Calculated properties

Formula	Space group	System	Theory	Remark	Result
gaseous Mo(NtBu)Cl2	-	name: (tert-butylimido)dichloromolybdenum	ωB97M-V without VV10//ωB97X-D3(BJ)	not checked against measurements	mean static electronic polarizability 19.5 Å³
gas-phase reaction SiH2Br2 → SiBr2 + H2	-	-	ωB97M-V//PBE0-D3(BJ)	this method missed its lab check	activation enthalpy at 298 K (one step) 289.9 kJ/mol; Gibbs energy of activation at 298 K and 1 bar (one step) 288 kJ/mol; Gibbs energy of activation at 500 K and 1 bar (one step) 287 kJ/mol; Gibbs energy of activation at 700 K and 1 bar (one step) 285 kJ/mol
methylated amorphous SiO2 (a model of SiOCH), with 2.8 Si-CH3 and 1.4 OH per nm²	-	pivalic acid adsorbed, 1.45 nm² cell, gas at 10 Pa	transition-state theory on optB88-vdW//r²SCAN+rVV10	not checked against measurements; one patch of a glass that a learned potential made; the slab may have a lower form	log10 of the equilibrium fractional coverage by the intact molecule, ignoring reactions (250 °C) -4.2
the aqueous cleavage of the Si-O bond of Si(OSiH3)F2-OSiH3 (a cluster model of SiO2) by HF	-	6 further explicit waters, etchant at 1 mol/L, associative path	LC-ωPBE-D3(BJ)/SMD//B3LYP-D4	this method missed its lab check	Gibbs energy of the reactant complex relative to the separated reactants (25 °C) 38.1 kJ/mol; Gibbs energy of the first transition state relative to the separated reactants (Si-F forms, 25 °C) 43.0 kJ/mol; Gibbs energy of the first intermediate relative to the separated reactants (adduct, 25 °C) 13.3 kJ/mol; Gibbs energy of the second transition state relative to the separated reactants (Si-O forms, 25 °C) 43.7 kJ/mol; Gibbs energy of the second intermediate relative to the separated reactants (adduct, 25 °C) 35.9 kJ/mol; Gibbs energy of the third transition state relative to the separated reactants (H transfer, 25 °C) 45.8 kJ/mol
Mg2Cu	Fddd	cell axes in order of increasing length a, b, c	RPBE + Boltzmann transport	the same calculation in r2SCAN missed its lab check	phonon-limited resistivity at 673 K (along a) 13.1 μΩ cm; phonon-limited resistivity at 673 K (along b) 15.4 μΩ cm; phonon-limited resistivity at 673 K (along c) 17.7 μΩ cm; phonon-limited resistivity at 673 K (averaged over directions) 15.2 μΩ cm
conversion of adsorbed ScI3 and adsorbed AlI2 into adsorbed AlI3 and adsorbed ScI2 on Al/Sc-terminated Al3Sc(111)	-	-	rev-vdW-DF2	the barrier may be too low, as DFT didn't follow the whole path	Sc-I distance in the transition state (breaking bond) 3.60 Å; I-Al distance in the transition state (forming bond) 2.81 Å; magnitude of the transition state's imaginary frequency (rigid slab) 28 cm-1; net Bader charge on the adsorbate in the transition state -0.95 e; zero-point correction to the forward barrier -0.01 eV
bare Ru(0001) slab	-	reaction [C5H6O2]H* + Hf(MeCp)2Me(OMe) → [C5H6O2]Hf(MeCp)2(OMe)* + CH4 (Hf(MeCp)2Me(OMe) = methoxo(methyl)bis(methylcyclopentadienyl)hafnium) at a full inhibitor layer of acetylacetone (enol) (bound by Hacac → C5H7O2* + ½ H2; 2.5 per nm²), 1.57 nm² supercell	r²SCAN+rVV10	not checked against measurements	transition-state energy (relative to the separated reactants) 0.43 eV; activation barrier (from the adsorbed state) 1.44 eV; reaction energy (from the separated reactants to the adsorbed products) -1.42 eV; reaction energy (from the separated reactants to the separated products) -1.24 eV
a-InGaZnO (In:Ga:Zn = 1:1:2)	-	In atom (neighbours O at 2.04, 2.12, 2.20 and 2.27 Å; nearest metal Zn at 2.99 Å; 2.3 Å from the defect) with the most spin in its sphere at an O vacancy (charge +1; the missing O was bonded to 1 In and 2 Zn; nearest metals Zn at 2.0 Å, Zn at 2.3 Å, In at 2.3 Å, Ga at 3.3 Å and Ga at 3.5 Å)	LAK on r²SCAN geometries	a learned potential made the glass; it may ionize in a larger cell; this form is never the stable one in HSE06	net s spin on the atom (in its PAW sphere) 0.076 electrons; net p spin on the atom (in its PAW sphere) 0.036 electrons; net d spin on the atom (in its PAW sphere) 0.004 electrons
monolayer WS2 on a polar monolayer of α-In2Se3-type Al2Se3	-	2×2 on √3×√3 cells, rotated by 30°, the polar layer strained to fit, the polar layer's dipole towards WS2, which lies on its fourfold side	rev-vdW-DF2	not checked against measurements	valence band maximum relative to the vacuum above -4.671 eV; conduction band minimum relative to the vacuum above -4.052 eV
elemental silicon	-	substitutional Br atom (Br(Si))	HSE06	-	transition level above valence band (+1/0) 0.92 eV; transition level below conduction band (+1/0) 0.22 eV
ruthenium monoaluminide	Pm-3m	free-standing [110] NW (diameter 0.57 nm), 8-atom Al4Ru4 repeat unit, axial transport at 300 K	PBEsol + non-self-consistent spin-orbit coupling on rescaled r²SCAN geometries	not checked against measurements; functionals differ widely on its moments; its moments gain little, and may vanish with more k-points; very sensitive to the Fermi level; run without spin, though it may be magnetic	ballistic conductance 2.04 G₀; ballistic conductance per cross-sectional area 0.630 ×10¹⁵ S/m²; ratio to the bulk's ballistic conductance per area 0.472; ratio to the bulk's conductivity (at the same constant relaxation time) 0.155
Pt3Bi2Se2	I213	r2SCAN lattice parameters and atomic positions	r2SCAN	-	mean Fermi velocity 6.71 ×10⁵ m/s